1. C14 Be₂Fe(101̄0) (P6₃/mmc), 7.2 Å film: PBEsol density of states N(E) averaged over approximately EF ± 0.2 eV 0.463 states/eV per atom, spin polarization near the Fermi level -14.60 %, maximum site-projected spin moment 2.322 μB
2. θ-Al₂Cu: WC density of states N(E) averaged over approximately EF ± 0.2 eV 0.347 states/eV per atom
3. actinium (Ac) (Fm3̄m), (110) surface plane, 9.8 Å film: LDA (remark: doubtful) density of states N(E) averaged over approximately EF ± 0.2 eV 1.938 states/eV per atom
4. MoReS₂Se₂ (Cm), two-dimensional crystal, 2 layers: PBE+D3(BJ) density of states N(E) averaged over approximately EF ± 0.2 eV 0.436 states/eV per atom
5. vanadium(IV) sulfide (VS₂) (P3̄m1), two-dimensional crystal, 2 layers: r2SCAN+D3(BJ) density of states N(E) averaged over approximately EF ± 0.2 eV 0.738 states/eV per atom
6. In₃AsSb₂(112̄0) (P3̄m1), 8.2 Å film: PBEsol (remark: doubtful) density of states N(E) averaged over approximately EF ± 0.2 eV 0.393 states/eV per atom
7. Co₂PtNi₂(112̄0) (R3m), 3.9 Å film: PBE density of states N(E) averaged over approximately EF ± 0.2 eV 1.366 states/eV per atom, spin polarization near the Fermi level -70.11 %, maximum site-projected spin moment 1.986 μB
8. PdAuSn₈(010) (C222), 17.3 Å film: PBEsol (remark: doubtful) density of states N(E) averaged over approximately EF ± 0.2 eV 0.458 states/eV per atom
9. rutile vanadium(IV) oxide(001) (P4₂/mnm), 4.2 Å film: vdW-DF density of states N(E) averaged over approximately EF ± 0.2 eV 0.310 states/eV per atom, spin polarization near the Fermi level 97.45 %, maximum site-projected spin moment 0.885 μB
10. Zr₂Au (I4/mmm): rev-vdW-DF2 density of states N(E) averaged over approximately EF ± 0.2 eV 0.533 states/eV per atom, mean Fermi velocity ⟨vF⟩ 4.279 10⁵ m/s
11. ordered PtGe₀.₅Si₀.₅ (Pmn2₁): RPBE density of states N(E) averaged over approximately EF ± 0.2 eV 0.232 states/eV per atom
12. TaWMo, (100) film, about 8 Å thick (on the ordered crystal's own axes), with Nb for the outermost Mo: r2SCAN density of states N(E) averaged over approximately EF ± 0.2 eV 1.013 states/eV per atom